Simulation summary

[hybrid DFT (HSE06)] rhombohedral boron nitride, C incorporated on the N sublattice, 1 out of 32 (remark: doubtful: it includes the strain energy of another functional's geometry): substitution energy = 4.4 eV
[DFT (r2SCAN)] Ga2AlN3 [#6], Mg incorporated on the Al sublattice (site 2 of 2), 1 out of 8: substitution energy = 3.3 eV
[DFT (PBEsol)] Ca2ZnNAs [#123], Si incorporated on the As sublattice, 1 out of 6: substitution energy = 1.9 eV
[DFT-LDA] Ca2Ag4ZnGa3 [#21], In incorporated on the Ga sublattice (4-fold site), 1 out of 9 (remark: doubtful: it includes the strain energy of another functional's geometry): substitution energy = 0.0 eV
[DFT-LDA] Sr2GeSe4 [Ama2], Bi substituting for Se (3-fold site), 1 in 16 (remark: doubtful: it includes the strain energy of another functional's geometry): substitution energy = 2.3 eV
[DFT-LDA] fluorite calcium difluoride, Ru incorporated on the Ca sublattice, 1 out of 8 (remark: doubtful: it includes the strain energy of another functional's geometry): substitution energy = 10.7 eV
[r²SCAN+SOC] wolfram [#223], substitutional Cd impurity (14-fold site), 1 out of 32 (remark: doubtful: it includes the strain energy of another functional's geometry): substitution energy = 2.8 eV
[DFT (r2SCAN)] InGa5BAs7 [#160], Sn incorporated on the In sublattice, 1 out of 4 (remark: doubtful: it includes the strain energy of another functional's geometry): substitution energy = 0.8 eV
[hybrid DFT (HSE06)] MgHgSe2 [#31], Sb incorporated on the Se sublattice (next to 1 Hg and 3 Mg), 1 out of 16 (remark: doubtful: it includes the strain energy of another functional's geometry): substitution energy = 3.2 eV
[PET-OMAD-S+D3(BJ) (machine-learned potential)] BaMg2S3 [Immm], Te substituting for S (6-fold site), 1 in 27: substitution energy = 1.6 eV
[TM] Hf2ZrNbS8 [#156], Cl incorporated on the S sublattice (site 1 of 8), 1 out of 32 (remark: doubtful: it includes the strain energy of another functional's geometry): substitution energy = -0.1 eV
[DFT (r2SCAN)] TiTaMoRu [F-43m], Hf substituting for Ta, 1 in 8: substitution energy = 0.3 eV